Computed values

When monoclinic Mg2Rh3O8 in C2/m is calculated with r²SCAN, the elastic constant C44 is 58.8 GPa, the elastic constant C55 is 46.4 GPa, the elastic constant C66 is 34.2 GPa, the elastic constant C15 is 24.1 GPa, the elastic constant C25 is -14.2 GPa and the elastic constant C35 is -1.3 GPa.
When tetragonal LaRh2AsP in P4/nmm is calculated with r²SCAN, the elastic constant C11 is 246 GPa, the elastic constant C12 is 94.5 GPa, the elastic constant C13 is 109 GPa, the elastic constant C33 is 238 GPa, the elastic constant C44 is 76.4 GPa and the elastic constant C66 is 57.7 GPa.
When tetragonal MgHg3Se4 in I-42m is calculated with r²SCAN+rVV10, the elastic constant C11 is 61.8 GPa, the elastic constant C12 is 47.6 GPa, the elastic constant C13 is 47.4 GPa, the elastic constant C33 is 61.8 GPa, the elastic constant C44 is 20.3 GPa and the elastic constant C66 is 20.6 GPa.
We ran r²SCAN+rVV10 on Y2Te in C2/m and found that its elastic constant C46 is 12.5 GPa.
We ran r²SCAN on HoOs2Si2 in I4/mmm and found that its elastic constant C11 is 302 GPa, its elastic constant C12 is 111 GPa, its elastic constant C13 is 135 GPa, its elastic constant C33 is 272 GPa, its elastic constant C44 is 89.1 GPa and its elastic constant C66 is 119 GPa.
We ran r²SCAN on tetragonal CaLa2Cu2O6 in I4/mmm and found that its elastic constant C11 is 298 GPa, its elastic constant C12 is 96.8 GPa, its elastic constant C13 is 78.7 GPa, its elastic constant C33 is 239 GPa, its elastic constant C44 is 54.0 GPa and its elastic constant C66 is 86.4 GPa.
When SrTi4O8 in P-1 is calculated with r²SCAN+U, the elastic constant C11 is 268 GPa, the elastic constant C12 is 46.2 GPa, the elastic constant C13 is 28.3 GPa, the elastic constant C22 is 222 GPa, the elastic constant C23 is 34.8 GPa and the elastic constant C33 is 111 GPa.
We ran r²SCAN on hexagonal molybdenum monophosphide and found that its elastic constant C11 is 367 GPa, its elastic constant C12 is 125 GPa, its elastic constant C13 is 152 GPa, its elastic constant C33 is 515 GPa and its elastic constant C44 is 175 GPa.
We ran r²SCAN on MgCu4Sn-type NdMgNi4 and found that its elastic constant C11 is 186 GPa, its elastic constant C12 is 95.8 GPa and its elastic constant C44 is 62.5 GPa.
We ran r²SCAN on tetragonal Na5Pr4Ge4O16F in I-4 and found that its elastic constant C16 is 0.8 GPa.
We ran r²SCAN on hexagonal La2NiCuGe2 in P-6m2 and found that its elastic constant C11 is 148 GPa, its elastic constant C12 is 76.1 GPa, its elastic constant C13 is 53.1 GPa, its elastic constant C33 is 133 GPa and its elastic constant C44 is 42.0 GPa.
When triclinic C16H20CuN4O6 in P-1 is calculated with r²SCAN+rVV10, the elastic constant C24 is 1.3 GPa, the elastic constant C25 is -5.4 GPa, the elastic constant C26 is 5.3 GPa, the elastic constant C34 is 12.4 GPa, the elastic constant C35 is -33.7 GPa and the elastic constant C36 is -8.1 GPa.